First-principles data

Crystal	Case	Theory	Remark	Result
N replacing O near the interface of SiO₂ on the polar GaN surfaces	interface 1 between GaN (Ga face, (0001)) and amorphous SiO₂, 1.3 Å into the SiO₂, mixed site with 1 Ga and 1 Si neighbours	TASK	one site in one model; one charge is only metastable; includes a wider rearrangement of the stack; the same calculation in HSE06 missed its lab check	+2/+1 CTL relative to the GaN VBM -0.24 eV
three-N-backbonded Si dangling bond plus SH near the interface between Si₃N₄ and the polar faces of GaN	depth 1.0 Å in a-Si₃N₄ from interface 2 with the N face (0001̄) of GaN	TASK	one site in one model; a metastable level in HSE06; the glass itself may hold the carrier; a lower structure may be missing; the passivant also bonds to other atoms; the passivant doesn't stay bonded at the defect; the defect moves or rebonds away from this site; the same calculation in HSE06 missed its lab check	+4/+3 CTL relative to the GaN VBM 0.73 eV